Calculated properties

According to r2SCAN+rVV10, Li4ZrO3(O2) [C2/m] has a net magnetic moment of 0.0 μB/atom.

At the r2SCAN+rVV10 level, ScHf3(CN2)3N3 [P2_1] shows a net magnetic moment of 0.0 μB/atom.

At the HSE06 level, MgTiO2 [P6_3/mmc] shows a net magnetic moment of 0.0 μB/atom.

According to r2SCAN+U, CoPtGa2O6 [Ibca] has a net magnetic moment of 0.0 μB/atom.

According to PBEsol, PdSnGe [Pmn21] has a net magnetic moment of 0.0 μB/atom.

At the r2SCAN+rVV10 level, Sc4Zr5S9 [P-6m2] shows a net magnetic moment of 0.0 μB/atom.

According to r2SCAN, K3NaRu2O8 [C2/c] has a net magnetic moment of 0.0 μB/atom.

At the r2SCAN+U+rVV10 level, Pb3TiO4 [Cm] shows a net magnetic moment of 0.0 μB/atom.